Calculated properties

| Compound | Symmetry | System | Functional | Remark | Result |
|---|---|---|---|---|---|
| zinc blende SiC | - | nearest-neighbor Vac(C)–Vac(C) pair, 3C polytype, charge +1, spin 1/2, about Cs symmetry, nucleus: C with 4 Si at 1.87 to 1.90 Å, 1.87 Å from the atom with the most spin, mean of 2 alike, the lower in isotropic coupling's size of 2 such | PBEsol on HSE06 geometries | - | ¹³C isotropic hyperfine parameter a_iso 15.3 MHz; axial component b of the carbon-13 hyperfine tensor (A∥ = a + 2b) 1.56 MHz; site spin magnetisation (Voronoi-cell integration) 0.018 electrons |
| elementary step RuF* + H* → Ru* + HF* on RuAl(100) with Al termination | - | - | RPBE//rev-vdW-DF2 | an earlier saddle may be higher | activation energy Ea (reference: reactants adsorbed separately) 1.43 eV |
| hydroxylated monoclinic HfO₂(1̄11) surface (2.3 terminal OH/nm², 2.3 bridging OH/nm²) | - | C atom (bonded to H and 2 C; one of 5 alike) of intact adsorbed SiPh(OMe)3, at a coverage of 0.76/nm² | r²SCAN ΔSCF on r²SCAN+rVV10 geometries | its lab check passed, but had no case like this | C 1s core-level binding energy (CLBE, from the surface's pre-adsorption vacuum level, aligned to one measured peak) 289.38 eV |
| Nb₂CS MAX phase | P6₃/mmc | cell and coordinates from the r²SCAN meta-GGA | r²SCAN+SOC | - | mean Fermi velocity vF 5.84 ×10⁵ m/s |
| H-passivated Si(110) with a single H bonded to every outermost Si atom | - | reaction Si-H* + PH2(tBu) → Si-PH(tBu)* + H2 (PH2(tBu) = (tert-butyl)phosphine), 1.25 nm² supercell | ωB97M-V//r²SCAN+rVV10 | not checked against measurements | adsorbed-product state energy with respect to the isolated reactants -0.26 eV; ΔE, separated reactants → separated products -0.19 eV; energy of desorption of the volatile product 0.07 eV |
| dissociative electron attachment to gas-phase OsO₄ yielding O⁻ and OsO₃ | - | - | CCSD(T)//ωB97X-D3(BJ) | not checked against measurements; some of this molecule's thresholds have a large triples correction | 0 K thermochemical threshold energy 3.04 eV |
| Al(acac)(CH₃)₂/Mo(110) | - | acac: acetylacetonate | detailed balance with unit sticking on rev-vdW-DF2 | this method missed its lab check on binding energies; some starts fell apart, so it may be short-lived | log10 k_des(200 °C) in s⁻¹ -11.9; log10 k_des(300 °C) in s⁻¹ -6.2; log10 k_des(400 °C) in s⁻¹ -2.2 |
| tantalum cluster (n = 6) on a bare TiN(100) substrate | - | before reaction with the surface | RPBE | the same calculation in r2SCAN+rVV10 missed its lab check; a larger cell may hold a lower, longer shape | energy of the heaped or upright form less the flat-lying form 0.92 eV |
| SiO₂/4H-SiC (polar faces, model 3) | - | Si atom (bonded to 4 C at 1.86 to 1.99 Å; 0.8 Å into the 4H-SiC from the interface at the Si face (0001) of 4H-SiC) in a stack | HSE06 ΔSCF | atoms' shifts narrowly missed their lab check; one small model of the interface; the frozen core made Si's shifts 12% too large in test molecules | Si 2p core-level shift with respect to the mean binding energy in the 4H-SiC interior -0.08 eV |
| one Ne atom on free-standing pristine graphene | - | - | r²SCAN+rVV10 | bonds of the sheet break open | ZPE correction (permeation TS minus free-gas reference) 0.062 eV |
| gas-phase reaction PEt3 + NH3 → PEt2(NH2) + C2H6 | - | - | transition-state theory on PBE0-D3(BJ) | not checked against measurements; the barrier from the reactants' complex may be much higher | log10 of the pseudo-first-order rate constant in s⁻¹ at 100 Pa of co-reactant and 200 °C -28.3; log10 of the pseudo-first-order rate constant in s⁻¹ at 100 Pa of co-reactant and 300 °C -22.9; log10 of the pseudo-first-order rate constant in s⁻¹ at 100 Pa of co-reactant and 400 °C -19.0 |
| amorphous InGaZnO4 of low density (4.75 g/cm³) | - | O atom (bonded to 2 In and 1 Ga at 1.81 to 2.22 Å), defect-free, quenched sample 8 | LAK on r²SCAN geometries | such values missed their lab check; a learned potential made the glass; the sign means little, as η is near 1 | ¹⁷O C_Q -4.95 MHz |
| a-Al₂O₃ | - | reaction Al-O + H2 → Al-H + H-O of one molecule with one Al-O bond, single typical site: bond length 1.83 Å, Al under attack with 5 O neighbors, departing O with 3 Al neighbors and angles to the bond of 98° and 107° | rev-vdW-DF2 on r²SCAN+rVV10 geometries | barely checked against measurements; a learned potential made the glass; probably about 0.2 eV too low, to judge by coupled cluster on molecules; the search is unsure in glasses with a metal | reaction barrier measured from the free molecule and the empty glass 2.64 eV |
| Ca-doped tetragonal (P42/nmc) ZrO₂ with Ca on 6.25% of cation sites and compensating vacancies on 3.12% of O sites | - | polar-phase (111) in-plane lattice, ε∥ = -2%, this phase in its lowest-energy epitaxial orientation, single quasirandom Zr₃₀Ca₂O₆₂ supercell | r²SCAN+rVV10 | this method missed its lab check; the tetragonal cell is distorted, and is tetragonal only on average | tr(ε^S)/3 (static, relative) 33.9; zero-frequency out-of-plane permittivity, strain-clamped, with the fourfold axis roughly 55° from the film normal 37.2; smallest principal static relative permittivity, strain-clamped 25.1; middle eigenvalue of the static dielectric tensor at fixed strain 34.2; maximum principal value of the clamped static dielectric tensor (constant strain) 42.5 |
| amorphous TiO₂ surface bearing 4.1 OH groups per nm² | - | H2O adsorbed on a full inhibitor layer of ethanol (bound by EtOH + OH* → C2H5O* + H2O; 4.1 per nm²), lateral cell area 1.46 nm², under 10 Pa of gas | transition-state theory on HSE06-D3(BJ)//r²SCAN+rVV10 | r2SCAN+rVV10 missed its lab check on layers' densities and losses; one patch of a glass that a learned potential made | log10(θ) at adsorption-desorption equilibrium for the intact molecule, 250 °C, reactions ignored -5.5 |
| amorphous In-Ga-Zn oxide (In:Ga:Zn = 2:1:1) | - | O atom (neighbours Ga at 1.88 Å (which has 4 O), In at 2.12 Å (5 O), In at 2.27 Å (6 O), In at 2.51 Å (5 O); 2.84 Å from the defect) at an O vacancy holding one H (charge +1; as H on metal; the missing O was bonded to 3 In and 1 Ga; nearest metals In at 2.0 Å, Ga at 2.0 Å, In at 2.7 Å, In at 3.3 Å and Ga at 3.6 Å) | DFT (r2SCAN) | not checked against measurements; a learned potential made the glass; without the cell's charged background, about 0.2 eV higher per unit of positive charge; with the core hole its sign may differ | initial-state contribution to the O 1s binding energy shift from the average over O atoms in the defect-free film 0.65 eV; initial-state O 1s core-level shift (CLS) from the same atom's binding energy in the pristine structure 0.65 eV |
| reaction Ru(Me-amd)2(CO)2* → Ru(CH3NC(CH3)NCH2)(Me-amd)(CO)2* + H* on Ru(0001) precovered with 5.0 H per nm² | - | 1.59 nm² cell, Me-amd: N,N'-dimethylacetamidinate | rev-vdW-DF2 | this method missed its lab check on clean surfaces' barriers; the search may have missed a lower arrangement of the layer | activation barrier relative to the adsorbed reactant 0.68 eV; energy of the activated complex relative to the reactant in the gas phase -2.95 eV; transition-state energy relative to that on the clean surface, both referenced to the gas phase 0.05 eV |
| dissociation of gas-phase AlBr₂I⁺ into AlBr₂⁺ and I | - | - | ωB97M-V//ωB97X-D3(BJ) | not checked against measurements | D(0 K) 1.05 eV |
| gas-phase dissociation WEtCl5⁺ (rearranged) → WEtCl4⁺ + Cl | - | - | ωB97M-V//ωB97X-D3(BJ) | not checked against measurements | D(0 K) 2.87 eV |
| Mo(NMe2)4 adsorbed on hydroxylated monoclinic ZrO2(-111), with 4.5 bridging OH per nm² | - | molecularly adsorbed at 0.75 per nm² | r²SCAN+rVV10 | a lower magnetic state wasn't used; at best metastable, as a reacted form is lower in r2SCAN+rVV10; a bond of the surface opens | Bader charge on the adsorbate (net, positive for electron loss) 0.07 e; change in vacuum level on adsorption -0.37 eV |
| Ge–H bond oxidation in GeH(GeH₃)(OH)-H (germanium cluster model) by aqueous H₂O₂ | - | extra explicit H2O: 3, etchant: 1 mol/L, mechanism: one-step oxidation | LC-ωPBE-D3(BJ)/SMD//B3LYP-D4 | this method missed its lab check | G_rel of the reactant complex (RC) at 25 °C, with the infinitely separated reactants set to zero 24.1 kJ/mol; relative Gibbs free energy of the TS (separated reactants = 0, 25 °C, forms Ge-O and H-O, breaks Ge-H and O-O, transfers 4 H) 183.9 kJ/mol; G_rel of the product complex (25 °C, reference: infinitely separated reactants) -364.4 kJ/mol |
| gas-phase reaction InMe2(OSiH3) → InMe(OSiH3) + Me | - | - | ωB97M-V//PBE0-D3(BJ) | not checked against measurements | enthalpy of bond dissociation at 298 K 265.9 kJ/mol; reaction Gibbs free energy at 298 K and 1 bar 221 kJ/mol; reaction Gibbs free energy at 500 K and 1 bar 189 kJ/mol; reaction Gibbs free energy at 700 K and 1 bar 157 kJ/mol |
| bare W(110) | - | reaction [C6H13S]* + MoCl5 → Cl* + [C6H13S]MoCl4 at a full inhibitor layer of hexanethiol (bound by HexSH → C6H13S* + ½ H2; 6.1 per nm²), 1.48 nm² cell | rev-vdW-DF2//r²SCAN+rVV10 | not checked against measurements; the top may be a constrained point on the way into the layer | ETS − E(separated reactants) 3.06 eV |
| gas-phase electron-impact dissociative ionization e + SiH₂FCl → SiH₂Cl⁺ + F + 2e | - | - | B2GP-PLYP-D3(BJ)//ωB97X-D3(BJ) | not checked against measurements | 0 K thermochemical threshold energy 14.36 eV |